r2SCAN gives TaCo₂Ir in P4/mmm a d(log moment)/d(log volume) of 2.63 and a modulus of hydrostatic compression of 258 GPa. r2SCAN predicts that NbMn₃ in R-3m has a d(log moment)/d(log volume) of 1.81 and a modulus of hydrostatic compression of 81.2 GPa.